Calculated properties

gaseous BMe2(OEt), name: ethoxydimethylborane | binary-encounter-Bethe (BEB) theory on G0W0 levels//ωB97X-D3(BJ) (remark: not checked against measurements) | total electron impact ionisation cross-section at 12 eV 0.176 Å² | total electron impact ionisation cross-section at 15 eV 1.43 Å² | total electron impact ionisation cross-section at 20 eV 4.99 Å² | total electron impact ionisation cross-section at 30 eV 10.3 Å² | total electron impact ionisation cross-section at 50 eV 14.7 Å² | total electron impact ionisation cross-section at 70 eV 15.8 Å²
gaseous Ga(vinyl)3, name: trivinylgallium | binary-encounter-Bethe (BEB) theory on G0W0 levels//ωB97X-D3(BJ) (remark: not checked against measurements) | total electron impact ionisation cross-section at 12 eV 1.18 Å² | total electron impact ionisation cross-section at 15 eV 3.37 Å² | total electron impact ionisation cross-section at 20 eV 7.53 Å² | total electron impact ionisation cross-section at 30 eV 13.4 Å² | total electron impact ionisation cross-section at 50 eV 18.0 Å² | total electron impact ionisation cross-section at 70 eV 18.9 Å²
gaseous BCl2(NH2), name: aminodichloroborane | binary-encounter-Bethe (BEB) theory on G0W0 levels//ωB97X-D3(BJ) (remark: not checked against measurements) | total electron impact ionisation cross-section at 12 eV 0.111 Å² | total electron impact ionisation cross-section at 15 eV 1.39 Å² | total electron impact ionisation cross-section at 20 eV 3.94 Å² | total electron impact ionisation cross-section at 30 eV 7.56 Å² | total electron impact ionisation cross-section at 50 eV 10.5 Å² | total electron impact ionisation cross-section at 70 eV 11.1 Å²
gaseous SiHEt3, name: triethylsilane | binary-encounter-Bethe (BEB) theory on G0W0 levels//ωB97X-D3(BJ) (remark: not checked against measurements) | total electron impact ionisation cross-section at 12 eV 0.559 Å² | total electron impact ionisation cross-section at 15 eV 2.84 Å² | total electron impact ionisation cross-section at 20 eV 8.15 Å² | total electron impact ionisation cross-section at 30 eV 15.7 Å² | total electron impact ionisation cross-section at 50 eV 21.4 Å² | total electron impact ionisation cross-section at 70 eV 22.3 Å²
gaseous AlBr3(CO), name: tribromo(carbonyl)aluminium | binary-encounter-Bethe (BEB) theory on G0W0 levels//ωB97X-D3(BJ) (remark: not checked against measurements) | total electron impact ionisation cross-section at 12 eV 0.733 Å² | total electron impact ionisation cross-section at 15 eV 3.69 Å² | total electron impact ionisation cross-section at 20 eV 8.10 Å² | total electron impact ionisation cross-section at 30 eV 13.7 Å² | total electron impact ionisation cross-section at 50 eV 17.6 Å² | total electron impact ionisation cross-section at 70 eV 17.9 Å²
gaseous WF5(SH), name: pentafluoro(sulfanyl)tungsten | binary-encounter-Bethe (BEB) theory on G0W0 levels//ωB97X-D3(BJ) (remark: not checked against measurements) | total electron impact ionisation cross-section at 12 eV 0.0969 Å² | total electron impact ionisation cross-section at 15 eV 0.654 Å² | total electron impact ionisation cross-section at 20 eV 2.77 Å² | total electron impact ionisation cross-section at 30 eV 6.99 Å² | total electron impact ionisation cross-section at 50 eV 11.2 Å² | total electron impact ionisation cross-section at 70 eV 12.8 Å²
gaseous PtCl2, name: platinum dichloride | binary-encounter-Bethe (BEB) theory on G0W0 levels//ωB97X-D3(BJ) (remark: not checked against measurements) | total electron impact ionisation cross-section at 12 eV 0.282 Å² | total electron impact ionisation cross-section at 15 eV 1.97 Å² | total electron impact ionisation cross-section at 20 eV 5.10 Å² | total electron impact ionisation cross-section at 30 eV 9.10 Å² | total electron impact ionisation cross-section at 50 eV 12.2 Å² | total electron impact ionisation cross-section at 70 eV 12.8 Å²
gaseous HNSi, name: iminosilylene | binary-encounter-Bethe (BEB) theory on G0W0 levels//ωB97X-D3(BJ) (remark: not checked against measurements) | total electron impact ionisation cross-section at 12 eV 0.390 Å² | total electron impact ionisation cross-section at 15 eV 1.44 Å² | total electron impact ionisation cross-section at 20 eV 2.86 Å² | total electron impact ionisation cross-section at 30 eV 4.62 Å² | total electron impact ionisation cross-section at 50 eV 5.82 Å² | total electron impact ionisation cross-section at 70 eV 5.93 Å²
gaseous InH(OH)2, name: hydridodihydroxoindium | binary-encounter-Bethe (BEB) theory on G0W0 levels//ωB97X-D3(BJ) (remark: not checked against measurements) | total electron impact ionisation cross-section at 12 eV 0.167 Å² | total electron impact ionisation cross-section at 15 eV 1.07 Å² | total electron impact ionisation cross-section at 20 eV 2.79 Å² | total electron impact ionisation cross-section at 30 eV 5.26 Å² | total electron impact ionisation cross-section at 50 eV 7.83 Å² | total electron impact ionisation cross-section at 70 eV 8.66 Å²
gaseous WO2(OH)2, name: dihydroxodioxotungsten | binary-encounter-Bethe (BEB) theory on G0W0 levels//ωB97X-D3(BJ) (remark: not checked against measurements) | total electron impact ionisation cross-section at 12 eV 0.0352 Å² | total electron impact ionisation cross-section at 15 eV 0.852 Å² | total electron impact ionisation cross-section at 20 eV 3.14 Å² | total electron impact ionisation cross-section at 30 eV 6.58 Å² | total electron impact ionisation cross-section at 50 eV 9.89 Å² | total electron impact ionisation cross-section at 70 eV 11.1 Å²
gaseous TaCl4(NEtMe), name: tetrachloro(ethylmethylamido)tantalum | binary-encounter-Bethe (BEB) theory on G0W0 levels//ωB97X-D3(BJ) (remark: not checked against measurements) | total electron impact ionisation cross-section at 12 eV 0.692 Å² | total electron impact ionisation cross-section at 15 eV 4.16 Å² | total electron impact ionisation cross-section at 20 eV 11.2 Å² | total electron impact ionisation cross-section at 30 eV 20.6 Å² | total electron impact ionisation cross-section at 50 eV 28.0 Å² | total electron impact ionisation cross-section at 70 eV 29.3 Å²
gaseous ZnCl(OH), name: chloro(hydroxo)zinc | binary-encounter-Bethe (BEB) theory on Hartree-Fock orbitals with an ωB97M-V threshold (remark: not checked against measurements) | total electron impact ionisation cross-section at 12 eV 0.0620 Å² | total electron impact ionisation cross-section at 15 eV 0.818 Å²